Calculated properties

r2SCAN meta-GGA gives ε-dititanium nitride (No. 136) a dω/dP of the highest-frequency phonon of 4.7 cm-1/GPa, a mode Grüneisen parameter γ(ω_max) of 1.57, a minimum of −∂ln ω_i/∂ln V over modes with ω_i ≥ 50 cm-1 of -1.5 and a modulus of volume elasticity of 216 GPa.
r2SCAN + SOC gives n-type carriers in tetragonal LaAgOTe (No. 129) a Seebeck coefficient S at T = 300 K and doping concentration 1e+18 cm⁻³ of -664 μV/K, a Seebeck coefficient S at T = 300 K and doping concentration 1e+19 cm⁻³ of -466 μV/K, a Seebeck coefficient S at T = 300 K and doping concentration 1e+20 cm⁻³ of -269 μV/K and a Seebeck coefficient S at T = 300 K and doping concentration 1e+21 cm⁻³ of -99 μV/K.
r2SCAN + SOC predicts that n-type carriers in monoclinic Sr3P3N7 (No. 13) has a Seebeck coefficient S at T = 300 K and doping concentration 1e+18 cm⁻³ of -619 μV/K, a Seebeck coefficient S at T = 300 K and doping concentration 1e+19 cm⁻³ of -423 μV/K, a Seebeck coefficient S at T = 300 K and doping concentration 1e+20 cm⁻³ of -245 μV/K and a Seebeck coefficient S at T = 300 K and doping concentration 1e+21 cm⁻³ of -103 μV/K.
GGA-PBEsol predicts that orthorhombic Ni2Pt (No. 63) has an ω_p for majority-spin electrons of 3.9 eV, a majority-spin density of states at the Fermi level of 0.19 per eV per atom, an e–ph coupling parameter λ_maj of majority-spin electrons of 0.075, a transport e-ph coupling strength of majority-spin electrons of 0.074, a minority-spin plasma energy of 4.0 eV and a density of states at the Fermi energy in the minority spin channel of 1.29 per eV per atom.